Calculated properties

Within r²SCAN, neutral sulfur on the selenium site (site 2 of 2) in IrLa4SSe2 (space group P2/m) (calculated in a cell of 32 atoms) is found to have a D(E) averaged from about 0.4 eV below to about 0.4 eV above EF of 0.651 states/eV per atom.

Within r2SCAN+rVV10, MnCuSn2S6 (space group Pm) is found to have a D(E) averaged from about 0.4 eV below to about 0.4 eV above EF of 0.215 states/eV per atom, an electron spin polarization in an energy window around EF of 30.03 % and a maximum atom-resolved spin moment of 4.128 Bohr magnetons.

Al4Au3GeLa2 (space group C222) was studied in GGA-PBEsol, where its D(E) averaged from about 0.4 eV below to about 0.4 eV above EF equals 0.408 states/eV per atom.

GaHfRu2Sc2 (space group I4/mmm) was studied in r²SCAN, where its D(E) averaged from about 0.4 eV below to about 0.4 eV above EF equals 0.350 states/eV per atom, its Hill shear modulus equals 72.22 GPa, its Hill-averaged Young's modulus equals 184.5 GPa, its E_mix (ref. Sc3Ru2Ga and Hf3Ru2Ga, both P4/mmm) equals -30.05 meV per atom, its Poisson's ratio (Voigt–Reuss–Hill average) equals 0.278 and its aggregate compressional wave velocity VP equals 5.191 km s⁻¹.

Within rSCAN, a neutral vacant lanthanum site (site 5 of 5) in BiLa14Mg (space group P4/mmm) (calculated in a cell of 32 atoms) is found to have a D(E) averaged from about 0.4 eV below to about 0.4 eV above EF of 1.341 states/eV per atom.

Within r2SCAN+rVV10+SOC, neutral platinum on the rhodium site in GePtRh (space group F-43m) (calculated in a cell of 24 atoms) is found to have a D(E) averaged from about 0.4 eV below to about 0.4 eV above EF of 0.305 states/eV per atom.

A manganese-for-iron substitution in Al3BaFe (space group Pm-3m) (1 of 7 replaced) was studied in r²SCAN, where its D(E) averaged from about 0.4 eV below to about 0.4 eV above EF equals 0.353 states/eV per atom.

Within HSEsol, a neutral vacant gallium site (6-fold site) in Ga8Pt6Si (space group R-3) (calculated in a cell of 30 atoms) is found to have a D(E) averaged from about 0.4 eV below to about 0.4 eV above EF of 0.176 states/eV per atom.

Within HSE12s, Mg6YAg4 (space group P-6m2) is found to have a D(E) averaged from about 0.4 eV below to about 0.4 eV above EF of 0.384 states/eV per atom.

Within HISS, a platinum-for-silicon substitution (site 3 of 3) in Mg9Si5 (space group P6_3/m) (1 of 10 replaced) is found to have a D(E) averaged from about 0.4 eV below to about 0.4 eV above EF of 0.183 states/eV per atom.

Cl substituting for O in Ba2HfFeO6 (space group Fm-3m) (1 in 18) was studied in r²SCAN, where its D(E) averaged from about 0.4 eV below to about 0.4 eV above EF equals 0.117 states/eV per atom, its electron spin polarization in an energy window around EF equals 54.19 %, its net spin magnetization integrated over the cell equals 13 Bohr magnetons and its maximum atom-resolved spin moment equals 3.657 Bohr magnetons.

Within HSE, MgP3Rh4Y2 (space group C222) is found to have a D(E) averaged from about 0.4 eV below to about 0.4 eV above EF of 0.297 states/eV per atom.

Within r2SCAN+D3(BJ), Mo3S4Te4V (space group Pm) is found to have a D(E) averaged from about 0.4 eV below to about 0.4 eV above EF of 0.327 states/eV per atom.

VCo2Si3 (space group R3m) was studied in AM05, where its D(E) averaged from about 0.4 eV below to about 0.4 eV above EF equals 0.501 states/eV per atom.

A neutral vacant platinum site in MoPtRh (space group I4mm) (calculated in a cell of 27 atoms) was studied in GGA-PBEsol, where its D(E) averaged from about 0.4 eV below to about 0.4 eV above EF equals 0.814 states/eV per atom.

Within rMS-RPBEl, Al4Cu3Ru (space group P4/mmm) is found to have a D(E) averaged from about 0.4 eV below to about 0.4 eV above EF of 0.336 states/eV per atom.